DFT results

When hexagonal Ga₂Au₆Cu(10-11) in P-62m (slab: large) is calculated with r²SCAN, the adsorption energy of H by r2SCAN is 0.03 eV, the adsorption energy of CO by r2SCAN is -0.81 eV and the adsorption energy of H less that of CO by r2SCAN is 0.84 eV.

We ran r²SCAN on tetragonal Ga₂RhNiTh(112) in P4/nmm and found that its adsorption energy of H by r2SCAN is -0.75 eV, its adsorption energy of CH3 by r2SCAN is 0.32 eV and its adsorption energy of H less that of CH3 by r2SCAN is -1.08 eV.

We ran r²SCAN on orthorhombic Hg₃AgPd₄ in Cmmm and found that its adsorption energy of H by r2SCAN is -0.35 eV.

When the (001) surface of Mg2NiIrAl in I4mm (slab: large) is calculated with r²SCAN, the adsorption energy of H by r2SCAN is -0.22 eV, the adsorption energy of CO by r2SCAN is -1.11 eV and the adsorption energy of H less that of CO by r2SCAN is 0.88 eV.

When the (011) surface of Co3GeAs2 in Pnma (slab: large) is calculated with r²SCAN, the adsorption energy of H by r2SCAN is -0.36 eV, the adsorption energy of S by r2SCAN is -1.18 eV and the adsorption energy of H less that of S by r2SCAN is 0.83 eV.

When monoclinic Al₂GaFeMn₂(11-2) in C2/m is calculated with r²SCAN, the adsorption energy of H by r2SCAN is -0.44 eV.

We ran r²SCAN on tetragonal Co₄FeMn₃Sb₂(001) in I4/mmm and found that its adsorption energy of H by r2SCAN is 0.44 eV, its adsorption energy of CO by r2SCAN is -0.68 eV and its adsorption energy of H less that of CO by r2SCAN is 1.12 eV.

When rhombohedral Sn₆CrGe₆Te₁₃(31-42) in R3 is calculated with r²SCAN, the adsorption energy of H by r2SCAN is 0.34 eV, the adsorption energy of CO by r2SCAN is -0.77 eV and the adsorption energy of H less that of CO by r2SCAN is 1.10 eV.

When tetragonal Au₂Rh₂Sc₃(001) in I4/mmm (slab: large) is calculated with r²SCAN, the adsorption energy of H by r2SCAN is -0.05 eV.

We ran r²SCAN on orthorhombic ordered Ni₂Sn₀.₅Ge₀.₅ in Pmn2₁ (slab: large) (remark: −0.71 eV on another face) and found that its adsorption energy of H by r2SCAN is -0.34 eV.

When Li3Au5 in Cmmm (slab: large) is calculated with r²SCAN, the adsorption energy of H by r2SCAN is -0.11 eV and the adsorption energy of S by r2SCAN is -1.06 eV.

We ran r²SCAN on cubic Ru₂FeTa(110) in Fm-3m (slab: large) and found that its adsorption energy of H by r2SCAN is -0.85 eV.

We ran r²SCAN on the (110) surface of Ni3Ge2Si in Pmmn and found that its adsorption energy of H by r2SCAN is 0.07 eV, its adsorption energy of O by r2SCAN is 0.15 eV and its adsorption energy of H less that of O by r2SCAN is -0.08 eV.

When rhombohedral NiCu₃Te₈(10-11) in R-3 (slab: large) is calculated with r²SCAN, the adsorption energy of H by r2SCAN is 0.27 eV, the adsorption energy of CO by r2SCAN is -0.73 eV and the adsorption energy of H less that of CO by r2SCAN is 1.01 eV.

We ran r²SCAN on hexagonal Ag₂Pt₆CaNaB₂(0001) in P6/mmm (slab: large) and found that its adsorption energy of H by r2SCAN is -0.42 eV, its adsorption energy of S by r2SCAN is -1.29 eV and its adsorption energy of H less that of S by r2SCAN is 0.87 eV.

We ran r²SCAN on the (010) surface of Ni15Zn12Al2As2 in P2/m and found that its adsorption energy of H by r2SCAN is -0.65 eV, its adsorption energy of CO by r2SCAN is -1.73 eV and its adsorption energy of H less that of CO by r2SCAN is 1.08 eV.

We ran r²SCAN on orthorhombic PtSiSb(001) in Pbca (slab: large) and found that its adsorption energy of H by r2SCAN is -0.09 eV, its adsorption energy of CO by r2SCAN is -0.91 eV and its adsorption energy of H less that of CO by r2SCAN is 0.82 eV.

We ran r²SCAN on rhombohedral Cu₂Ni₃Sc in R3m (slab: large) and found that its adsorption energy of H by r2SCAN is -0.84 eV.

We ran r²SCAN on orthorhombic Mo₂V₂Ti₁₂N₁₅(001) in Immm (slab: large) and found that its adsorption energy of H by r2SCAN is -0.65 eV, its adsorption energy of N by r2SCAN is -2.05 eV and its adsorption energy of H less that of N by r2SCAN is 1.41 eV.

We ran r²SCAN on tetragonal MnCoN₂(112) in I-42d (slab: large) and found that its adsorption energy of H by r2SCAN is 0.01 eV, its adsorption energy of S by r2SCAN is -1.63 eV and its adsorption energy of H less that of S by r2SCAN is 1.65 eV.

When the (001) surface of Cu2RhGeSe4 in I-42m is calculated with r²SCAN, the adsorption energy of H by r2SCAN is -0.24 eV.

We ran r²SCAN on the (001) surface of Y2Zr3C2N3 in I4/mmm (slab: large) and found that its adsorption energy of H by r2SCAN is 0.17 eV.

We ran r²SCAN on rhombohedral WTiC₂(10-14) in R-3m (slab: large) and found that its adsorption energy of H by r2SCAN is -0.04 eV.

When ScZrTa2C4 in P2/m (slab: large) is calculated with r²SCAN, the adsorption energy of H by r2SCAN is -0.53 eV, the adsorption energy of S by r2SCAN is -1.26 eV and the adsorption energy of H less that of S by r2SCAN is 0.73 eV.

We ran r²SCAN on orthorhombic Sn₂Zr(311) in Fddd (slab: large) and found that its adsorption energy of H by r2SCAN is -0.24 eV, its adsorption energy of N by r2SCAN is -1.08 eV and its adsorption energy of H less that of N by r2SCAN is 0.84 eV.

When orthorhombic NiZr₃O(010) in Cmcm is calculated with r²SCAN, the adsorption energy of H by r2SCAN is -1.27 eV.

We ran r²SCAN on L12 Ni₃Si(111) (slab: large) and found that its adsorption energy of H by r2SCAN is -1.05 eV, its adsorption energy of O by r2SCAN is -0.31 eV and its adsorption energy of H less that of O by r2SCAN is -0.74 eV.

When tetragonal Ti₂HfN₃(001) in I4/mmm is calculated with r²SCAN, the adsorption energy of H by r2SCAN is -0.28 eV.

When the (01-12) surface of Pd3Te2 in R32 (slab: large) is calculated with r²SCAN, the adsorption energy of H by r2SCAN is 0.07 eV.

When tetragonal ZnCuHf₂Ge₂(112) in P4₂/mmc is calculated with r²SCAN, the adsorption energy of H by r2SCAN is -0.36 eV.

When trigonal Au₂Hf₃B₄(0001) in P-3m1 (slab: large) is calculated with r²SCAN, the adsorption energy of H by r2SCAN is 0.13 eV.

When hexagonal Nb₃Se₄(10-10) in P6₃/m is calculated with r²SCAN, the adsorption energy of H by r2SCAN is -1.00 eV, the adsorption energy of N by r2SCAN is -1.97 eV and the adsorption energy of H less that of N by r2SCAN is 0.96 eV.